Calculated properties

We ran r2SCAN+rVV10 on CaCd2S3 in P-3m1 and found that its magnetic moment is 0.00 μB per atom.

We ran r²SCAN on SrCdSbF in No. 129 and found that its electronic permittivity by r2SCAN is 8.09.

When tavorite LiFe(SO4)F in P-1 is calculated with the removal of an element (r2SCAN+U, with a rival that only a learned potential relaxed), in part estimated by learned potentials, the energy above rivals with all the Li removed is -8 meV per atom and the energy above rivals once emptied of Li is -8 meV per atom.

We ran PBE on Zr$_{3}$Ru$_{4}$Si$_{4}$ in No. 71 and found that its volume is 15.8 Å³ per atom.

When Hf$_{2}$Cu$_{5}$In in No. 166 is calculated with r²SCAN, the volume is 14.9 Å³ per atom.

We ran r²SCAN on LiTbMgHg$_{4}$ in No. 119 and found that its volume is 21.3 Å³ per atom.

We ran r2SCAN+rVV10 on NaGdBr4 in P-1 and found that its density is 4.73 g/cm³, its energy above competing phases is 19 meV/atom and its cohesive energy is 3.88 eV/atom.

We ran r2SCAN+rVV10 on Ag3PS4 in Pmn21 and found that its density is 4.80 g/cm³ and its cohesive energy is 3.42 eV/atom.